1. In6LaPt4 (I-42m): r2SCAN first-neighbor distance r(Pt–In) 2.65 angstrom, first-neighbor distance r(La–Pt) 3.25 angstrom
2. F6In2Si (P6_3mc): r2SCAN fluorine 2p occupation number per atom 5.6, F 2p-band center vs. VBM (occupied states) -4.40 eV
3. Nb5Ta4W2 (P-1): r2SCAN DOS(EF) (with SOC) 1.11 per eV per atom, atomization energy per atom with SOC 7.02 eV atom⁻¹
4. As2CNb4 (Pbam): r2SCAN absorption cross section per unit volume of a small sphere in water from 400 to 700 nm 14 μm²/μm³, absorption cross section per unit volume of a small sphere in water from 700 to 1350 nm 4.7 μm²/μm³
5. Am2BeO7Si2 (P-42_1m): r2SCAN volume magnetization μ0M 1.08 T
6. Fe3GaTi2 (P6_3/mmc): r2SCAN shear modulus 84.9 GPa, Young modulus 212 GPa, ν 0.25, calculated density 6.84 g/cc, bulk modulus (K) 141 GPa, universal anisotropy factor AU 0.65
7. Cu3GeS2Se2 (Fmm2): r2SCAN first-neighbor distance r(Cu–S) 2.27 angstrom, first-neighbor distance r(Ge–S) 2.28 angstrom, first-neighbor distance r(Cu–Se) 2.39 angstrom
8. Cu2LaMg2 (C2/m): r2SCAN C44 40.1 GPa, C55 22.7 GPa, C66 24.0 GPa, C15 5.2 GPa, C25 -3.0 GPa, C35 -7.9 GPa
9. KTlGeTe3 (P-1): r2SCAN+rVV10 average Bader volume of K 22.5 Å³, average Bader volume of Tl 32.9 Å³, average Bader volume of Ge 20.3 Å³, average Bader volume of Te 45.4 Å³
10. HgOSc3 (Pm-3m): r2SCAN mean Bader charge on scandium atoms 1.45 e, mean Bader charge on mercury atoms -2.73 e, mean Bader charge on oxygen atoms -1.61 e
11. B7RuSc3 (Cmcm): r2SCAN C44 203 GPa, C55 199 GPa, C66 192 GPa
12. HfInNb4 (Cmmm): r2SCAN R at λ = 450 nm 48 %, R at λ = 550 nm 57 %, R at λ = 633 nm 60 %, R at λ = 650 nm 60 %
13. EuHgSnS4 (Ama2): r2SCAN+rVV10 EFG tensor eigenvalue Vzz for Eu -6.57 ×10²¹ V/m², Eu-site field-gradient asymmetry parameter 0.41, size of the Eu NMR quadrupolar coupling CQ 143 MHz, position of the highest-frequency peak in the europium NQR spectrum 41.8 MHz, EFG tensor eigenvalue Vzz for Sn -9.45 ×10²¹ V/m², Sn-site field-gradient asymmetry parameter 0.63
14. Al2As3K3 (P2_1/m): r2SCAN+rVV10 bulk modulus 23 GPa
15. quaternary Heusler VFeCoAl (F-43m): r2SCAN ħω_p (intraband, unscreened) 3.47 eV, lowest plasmon excitation energy 18.16 eV, solar-weighted absorptance of an optically thick sample 43 %, luminous transmittance of a 10 nm thick film 12 %, average imaginary part of the interband relative permittivity (800–2500 nm) 23
16. Sr4NiTaO8 (Cmmm): r2SCAN with spin–orbit coupling spin magnetization 0.06 T
17. BaCa2Se3 (P-3m1): r2SCAN with spin–orbit coupling spin-orbit split-off energy 0.40 eV, magnitude of the valence-band spin splitting 0.00 meV, α (VB spin splitting) 0.00 eV Å, magnitude of the conduction-band spin splitting 0.00 meV, conduction-band spin-splitting constant α 0.00 eV Å
18. Ag6F12Nb (R-3): r2SCAN atomic volume 15.8 Å³ per atom
19. Ba2Br3Cl (Pn-3m): r2SCAN+rVV10 first-neighbor distance r(Ba–Br) 3.28 angstrom, first-neighbor distance r(Ba–Cl) 3.28 angstrom
20. AlRu3Ti4 (Pmmm), recoil-free γ-ray resonance absorption by ruthenium-99: r2SCAN mean IS (vs. metallic Ru) 0.05 mm/s
21. C8H7IO3 (P-1): r2SCAN+rVV10 iodine 5p occupation number per atom 4.9, I 5p-band center vs. VBM (occupied states) -1.28 eV
22. BaBr6TlU (P-31c): r2SCAN+U effective mass of electrons 2.80 m₀
23. Ca2Ga3Pt4Ta (P-4m2): r2SCAN EFG tensor eigenvalue Vzz for Ca 0.82 ×10²¹ V/m², Ca-site field-gradient asymmetry parameter 0.63, size of the Ca NMR quadrupolar coupling CQ 0.813 MHz, position of the highest-frequency peak in the calcium NQR spectrum 0.167 MHz, EFG tensor eigenvalue Vzz for Ta 8.01 ×10²¹ V/m², Ta-site field-gradient asymmetry parameter 0.00
24. F6KPd (R-3m): r2SCAN R at λ = 450 nm 8 %, R at λ = 550 nm 4 %, R at λ = 633 nm 10 %, R at λ = 650 nm 10 %
25. CoIrLa2O6 (P2_1/c): r2SCAN+U EFG tensor eigenvalue Vzz for La -8.05 ×10²¹ V/m², La-site field-gradient asymmetry parameter 0.89, size of the La NMR quadrupolar coupling CQ 40.1 MHz, position of the highest-frequency peak in the lanthanum NQR spectrum 7.87 MHz, EFG tensor eigenvalue Vzz for Co 9.85 ×10²¹ V/m², Co-site field-gradient asymmetry parameter 0.10
26. CaGaO4Tl (Cmcm): r2SCAN energy offset between the first and second valence bands 0.00 eV
27. Cs5HBr4 (I4/mmm): r2SCAN+rVV10 first-neighbor distance r(Cs–H) 3.30 angstrom, first-neighbor distance r(Cs–Br) 3.51 angstrom
28. Bi2Li3Se6Y (C2/m): r2SCAN shifted to the HSE06 gap with spin–orbit coupling refractive index n (λ → ∞) 3.18, high-frequency dielectric constant 10.1, RI at 589 nm 4.21, optical birefringence (λ → ∞) 0.200, optical anisotropy Δn (589 nm) 0.667, energy at which direct absorption first reaches 1 per micrometre 1.93 eV
29. Cl6LiPa (C2/m): r2SCAN+rVV10 ΔEf -2.16 eV atom⁻¹
30. K2Mg2O7Si2 (P-31m): r2SCAN C11 230 GPa, C12 69.9 GPa, C13 49.5 GPa, C33 309 GPa, C44 70.6 GPa, C15 17.2 GPa
31. MgPtRh2 (Imma): r2SCAN DOS(EF) (with SOC) 0.75 per eV per atom, atomization energy per atom with SOC 4.73 eV atom⁻¹
32. Na2S6U2Zr (C2/m): HSE06 calculated direct gap Eg^dir 0.33 eV